[PET-MAD-S 1.6 (machine-learned potential)] RbKZnTe in F-43m, using the RbKHgTe cell parameters: isotropic aggregate V_P = 2.731 km/s, transverse wave speed c_T in a polycrystalline solid = 1.534 km/s, Debye temperature from elastic constants = 151.4 K
[r2SCAN+D3(BJ)] C4H10Se in P21, at p = 2 GPa: reciprocal of the direction-averaged inverse hole effective mass = 3.154 m₀